DFT results

At the r2SCAN meta-GGA level, GdSc3S6 (P63/m) shows a modulus of elasticity in shear of 18 GPa and a Young's modulus E of 50 GPa. At the r2SCAN meta-GGA level, MoP2S (#2) shows a modulus of elasticity in shear of 52 GPa and a Young's modulus E of 129 GPa. According to r2SCAN+rVV10, ordered In2Se2.5S0.5 (#44) has a modulus of elasticity in shear of 16 GPa and a Young's modulus E of 44 GPa. According to r2SCAN meta-GGA, CsSc3Th2Se6 (P-3m1) has a modulus of elasticity in shear of 35 GPa and a Young's modulus E of 91 GPa. According to r2SCAN+rVV10, CuGa5S8 (#111) has a modulus of elasticity in shear of 33 GPa and a Young's modulus E of 83 GPa. According to r2SCAN meta-GGA, Nb6AgBi (#63) has a modulus of elasticity in shear of 26 GPa and a Young's modulus E of 73 GPa. At the r2SCAN meta-GGA level, NiGaGe (R-3m) shows a modulus of elasticity in shear of 41 GPa and a Young's modulus E of 110 GPa. According to r2SCAN meta-GGA, PaSiSe (#139) has a modulus of elasticity in shear of 66 GPa and a Young's modulus E of 165 GPa. At the r2SCAN meta-GGA level, NaGaSi2O6 clinopyroxene shows a modulus of elasticity in shear of 75 GPa and a Young's modulus E of 188 GPa. According to r2SCAN+U, ScMoO4 (#60) has a modulus of elasticity in shear of 85 GPa and a Young's modulus E of 221 GPa. According to DFT (PBEsol), SrZr2N3 (#164) has a modulus of elasticity in shear of 135 GPa and a Young's modulus E of 328 GPa. At the r2SCAN meta-GGA level, CuAlSi2P4 (P-42m) shows a modulus of elasticity in shear of 61 GPa and a Young's modulus E of 153 GPa. According to r2SCAN meta-GGA, Sc10C3O8 (R-3m) has a modulus of elasticity in shear of 100 GPa and a Young's modulus E of 249 GPa. At the r2SCAN+U+rVV10 level, CuSiO3 (P2/m) shows a modulus of elasticity in shear of 26 GPa and a Young's modulus E of 63 GPa. According to r2SCAN meta-GGA, AcW4Mo2N9 (#38) has a modulus of elasticity in shear of 103 GPa and a Young's modulus E of 267 GPa. According to r2SCAN meta-GGA, MgBeAl2Si2N6 (#4) has a modulus of elasticity in shear of 112 GPa and a Young's modulus E of 266 GPa. At the r2SCAN meta-GGA level, Zn15Os(CO3)16 (#148) shows a modulus of elasticity in shear of 59 GPa and a Young's modulus E of 155 GPa. According to r2SCAN meta-GGA, CsLuAu2Sb2 (#194) has a modulus of elasticity in shear of 21 GPa and a Young's modulus E of 54 GPa. According to r2SCAN meta-GGA, Co5Ge (#12) has a modulus of elasticity in shear of 72 GPa and a Young's modulus E of 191 GPa. At the r2SCAN+rVV10 level, NaLiV2Mo2O12 (#12) shows a modulus of elasticity in shear of 30 GPa and a Young's modulus E of 76 GPa. According to r2SCAN meta-GGA, SrCa2SiO5 (#140) has a modulus of elasticity in shear of 69 GPa and a Young's modulus E of 169 GPa. At the r2SCAN meta-GGA level, Hf3Sn2C2 (#166) shows a modulus of elasticity in shear of 89 GPa and a Young's modulus E of 220 GPa. According to r2SCAN+U, LiCa7Fe8Te8O48 (#1) has a modulus of elasticity in shear of 45 GPa and a Young's modulus E of 117 GPa. According to r2SCAN meta-GGA, Be3TaN3 (#194) has a modulus of elasticity in shear of 195 GPa and a Young's modulus E of 468 GPa.